loss of F⁻ from CoF(CO)3 on gas-phase electron attachment to leave neutral Co(CO)3 / CCSD(T)//ωB97X-D3(BJ) (remark: not checked against measurements; some of this molecule's thresholds have a large triples correction; a ground state's spin is unsure; spin-contaminated) / 0 K thermochemical threshold energy: 0.93 eV
gas-phase dissociative ionization e⁻ + PtCl2(PMe3) → PtCl(PMe3) + Cl⁺ + 2 e⁻ / B2GP-PLYP-D3(BJ)//ωB97X-D3(BJ) (remark: not checked against measurements; includes a large, rough spin-orbit shift) / 0 K thermochemical threshold energy: 16.43 eV
gas-phase dissociative electron attachment e⁻ + LaH(OEt)2 → La(OEt)2 + H⁻ / CCSD(T)//ωB97X-D3(BJ) (remark: not checked against measurements) / 0 K thermochemical threshold energy: 2.03 eV
loss of I⁻ from MnI(CO)3 on gas-phase electron attachment to leave neutral Mn(CO)3 / CCSD(T)//ωB97X-D3(BJ) (remark: not checked against measurements; some of this molecule's thresholds have a large triples correction; a ground state's spin is unsure; spin-contaminated) / 0 K thermochemical threshold energy: 0.36 eV